DFT results

Within DFT-PBEsol, intermetallic Rh5NiCu4 (P3m1, #156) is found to have a formation energy per atom of 0.1 eV per atom.